DFT-PBEsol run on orthorhombic SrCa₂Ir in #63 finished: volume per atom = 29.7 Å^3/atom